DFT results

[r2SCAN+rVV10] GdScO₃ perovskite, (110) film at 0% biaxial strain, space group P-1, pseudocubic axes a ≤ b (remark: this method missed its lab check; r2SCAN+rVV10 missed a lab check of how strain shifts anatase's soft mode): polar soft-mode frequency ωSM along a = 167 cm⁻¹, soft-mode frequency along the b axis = 122 cm⁻¹, soft phonon frequency for polarization along c = 167 cm⁻¹, soft-mode dielectric strength normalised to the sum over all polar phonons (E ∥ a) = 0.27, soft-mode fraction of the ionic dielectric constant along b = 0.62, soft-mode share of the c-axis lattice permittivity = 0.26